Simulation summary

PBE gives LuSi$_2$NbO$_8$ in I$\bar{4}$m2 (under biaxial strain of +1.5% in the (001) plane) a strain energy of 5.103 meV atom⁻¹ and a mean in-plane normal stress in the tension-positive convention of 4.711 GPa.

MACE-MPA-0 (machine-learned potential) gives Si$_4$C$_3$Ge in Cm ([100] axis strained uniaxially by -3%) a strain energy of 7.445 meV atom⁻¹ and a uniaxial stress (tension positive) of -6.114 GPa.

EAM (force field) predicts that FePtNi3 in I4mm (-2% biaxial strain in the (001) plane) has a strain energy of 1.434 meV atom⁻¹ and a mean in-plane normal stress in the tension-positive convention of -1.215 GPa.

PBE gives ordered In$_{0.75}$Ga$_{0.25}$Te$_{0.5}$Se$_{0.5}$ in F222 (under biaxial strain of -0.75% in the (010) plane) a strain energy of 0.593 meV atom⁻¹ and a mean in-plane normal stress in the tension-positive convention of -0.392 GPa.

PET-OMAD-S (machine-learned potential) predicts that Ta$_6$CN$_2$ in P312 ([0001] axis strained uniaxially by +2.4%) has a strain energy of 7.294 meV atom⁻¹ and a uniaxial stress (tension positive) of 7.143 GPa.

PET-OMat-S (machine-learned potential) gives LaPtInSi2 in Pmm2 (+2% uniaxial strain along [100]) a strain energy of 2.336 meV atom⁻¹ and a uniaxial stress (tension positive) of 1.781 GPa.

bond-order (force field) predicts that ordered CdSe$_{0.5}$Te$_{0.5}$ in R3m ((0001)-plane biaxial strain: +3%, cell clamped out of plane) has a strain energy of 16.91 meV atom⁻¹ and a mean in-plane normal stress in the tension-positive convention of 2.745 GPa.

PET-OMAD-S (machine-learned potential) predicts that tantalum tungsten molybdenum carbide (Ta$_2$WMo$_2$C$_5$) in P3m1 ((0001)-plane biaxial strain: +3%, cell clamped out of plane) has a strain energy of 39.14 meV atom⁻¹ and a mean in-plane normal stress in the tension-positive convention of 18.52 GPa.

GFN1-xTB (tight binding) gives 2H-SiC in P6$_3$mc ((0001)-plane biaxial strain: +3%, cell clamped out of plane) a strain energy of 30.82 meV atom⁻¹ and a mean in-plane normal stress in the tension-positive convention of 13.65 GPa.

MACE-MPA-0 (machine-learned potential) predicts that ordered Ge$_{0.5}$Si$_{2.5}$N$_4$ in Pm (under biaxial strain of +0.8% in the (010) plane) has a strain energy of 2.138 meV atom⁻¹ and a mean in-plane normal stress in the tension-positive convention of 3.901 GPa.

GFN1-xTB (tight binding) gives HfTi3O8 in Cmmm (-0.5% biaxial strain in the (001) plane) a strain energy of 0.428 meV atom⁻¹ and a mean in-plane normal stress in the tension-positive convention of -1.400 GPa.

PET-MAD-S 1.6 (machine-learned potential) predicts that high quartz (SiO$_2$) (under biaxial strain of -1% in the (11$\bar{2}$0) plane) has a strain energy of 1.727 meV atom⁻¹ and a mean in-plane normal stress in the tension-positive convention of -2.032 GPa.

PET-OMAD-S+D3(BJ) (machine-learned potential) gives ordered MoS$_{0.5}$Se$_{1.5}$ in Imm2 (under biaxial strain of +1% in the (010) plane) a strain energy of 2.695 meV atom⁻¹ and a mean in-plane normal stress in the tension-positive convention of 2.361 GPa.

PET-MAD-S 1.6 (machine-learned potential) predicts that Sn5GeSi4 in R3m (+2% biaxial strain in the (11-20) plane, other dimensions held) has a strain energy of 8.712 meV atom⁻¹ and a mean in-plane normal stress in the tension-positive convention of 2.446 GPa.

PET-OMat-S (machine-learned potential) predicts that tungsten ruthenium phosphide (WRuP$_2$) in Pmn2$_1$ (shear strain of +1.5% between the [100] and [001] directions) has a strain energy of 1.038 meV atom⁻¹ and a shear stress component of 1.485 GPa.

PBEsol predicts that lead zinc selenide (Pb$_6$ZnSe$_7$) in R$\bar{3}$m (ε = +3.6% along [0001], all other strain components zero) has a strain energy of 8.533 meV atom⁻¹ and a uniaxial stress (tension positive) of 2.789 GPa.

PBEsol+D3(BJ) gives Ga$_2$Al$_4$PAs$_5$ in P3m1 (shear strain of +1.2% between the [0001] and [1$\bar{1}$00] directions) a strain energy of 0.317 meV atom⁻¹ and a shear stress component of 0.385 GPa.

MACE-MPA-0 (machine-learned potential) predicts that ordered In$_{0.6}$Ga$_{0.4}$As$_{0.2}$Sb$_{0.8}$ in R3m ((0001)-plane biaxial strain: -2.4%, cell clamped out of plane) has a strain energy of 13.09 meV atom⁻¹ and a mean in-plane normal stress in the tension-positive convention of -2.793 GPa.

PET-OMat-S (machine-learned potential) predicts that HfTi6C7 in R-3m (-4.5% biaxial strain in the (0001) plane) has a strain energy of 72.56 meV atom⁻¹ and a mean in-plane normal stress in the tension-positive convention of -26.39 GPa.

LDA predicts that BP in P$\bar{6}$m2 ((0001)-plane biaxial strain: +2%, cell clamped out of plane) has a strain energy of 19.83 meV atom⁻¹ and a mean in-plane normal stress in the tension-positive convention of 9.938 GPa.

PET-OMat-S (machine-learned potential) gives Sc3AlN4 in C2/m (-1.6% biaxial strain in the (001) plane) a strain energy of 7.914 meV atom⁻¹ and a mean in-plane normal stress in the tension-positive convention of -7.509 GPa.

MEAM (force field) gives the Fe-Co-Mn compound Fe$_3$Co$_2$Mn in P4/mmm (under biaxial strain of -1% in the (001) plane) a strain energy of 1.203 meV atom⁻¹ and a mean in-plane normal stress in the tension-positive convention of -1.592 GPa.

PW91 gives niobium oxide (Nb$_2$O$_5$) in Cmmm (ε = +1.6% along [100], all other strain components zero) (remark: doubtful: it includes the strain energy of another functional's geometry) a strain energy of -10.21 meV atom⁻¹.

PET-MAD-S 1.6 (machine-learned potential) gives SiTi in Fm$\bar{3}$m (under biaxial strain of -1% in the (001) plane) a strain energy of 3.200 meV atom⁻¹ and a mean in-plane normal stress in the tension-positive convention of -3.324 GPa.

PET-MAD-S 1.6+D3(BJ) (machine-learned potential) gives 10H-ZnS in P6$_3$mc (under biaxial strain of +1% in the (0001) plane) a strain energy of 1.869 meV atom⁻¹ and a mean in-plane normal stress in the tension-positive convention of 1.536 GPa.

PBE gives hafnium zirconium niobium oxide (HfZr$_2$NbO$_8$) in P$\bar{4}$m2 (under biaxial strain of -1.5% in the (001) plane) a strain energy of 9.209 meV atom⁻¹ and a mean in-plane normal stress in the tension-positive convention of -8.571 GPa.

PET-OMat-S+D3(BJ) (machine-learned potential) gives cadmium mercury sulfide (Cd$_2$HgS$_3$) in I$\bar{4}$m2 ((001)-plane biaxial strain: +2%, cell clamped out of plane) a strain energy of 7.392 meV atom⁻¹ and a mean in-plane normal stress in the tension-positive convention of 2.214 GPa.

PBE+D3(BJ) gives Nb2WMoSe8 in Pmm2 (-2.25% uniaxial strain along [001]) a strain energy of 5.172 meV atom⁻¹ and a uniaxial stress (tension positive) of -3.658 GPa.

PET-MAD-S 1.6 (machine-learned potential) gives CoNi3Si8 in Pmmm (+1% biaxial strain in the (001) plane) a strain energy of 2.410 meV atom⁻¹ and a mean in-plane normal stress in the tension-positive convention of 2.952 GPa.

SevenNet-l3i5 (machine-learned potential) gives a sheet of Cu$_2$WS$_2$Se$_2$ (+1.6% in-plane biaxial strain) a strain energy of 2.805 meV atom⁻¹ and a mean normal membrane stress (tension positive) of 0.618 N/m.

PET-MAD-S 1.6 (machine-learned potential) predicts that titanium chromium carbide (TiCrC$_2$) in R$\bar{3}$m ((0001)-plane biaxial strain: +1.6%, cell clamped out of plane) has a strain energy of 9.415 meV atom⁻¹ and a mean in-plane normal stress in the tension-positive convention of 9.950 GPa.

EAM (force field) predicts that TaW2 in Fmmm (-1.2% uniaxial strain along [001]) has a strain energy of 2.414 meV atom⁻¹ and a uniaxial stress (tension positive) of -3.901 GPa.